Computed values

[r2SCAN] RbCu2TaSe4 (space group Ama2): mass per unit volume = 5.46 g cm⁻³, E_hull (compound itself excluded from the hull) = -10 meV/atom, cohesive energy (E_coh) = 4.20 eV per atom
[r²SCAN+rVV10] NiCa₂Ge₂ (space group C2/m): ΔHf = -0.6 eV per atom
[r²SCAN+rVV10] Sn₂PtLi₂ (space group I4₁/amd): magnetic moment = 0.0 μB/atom
[r2SCAN] Pt₂Pd₃La(131) surface (space group Cmmm): work function Φ = 4.4 eV